First-principles data

| Crystal | Space group | Functional | DOS within ~0.2 eV of E_F [states/eV per atom] | Average band velocity magnitude at E_F [10⁵ m/s] |
|---|---|---|---|---|
| AgO | P42/mmc | DFT (PBEsol) | 0.429 | 3.711 |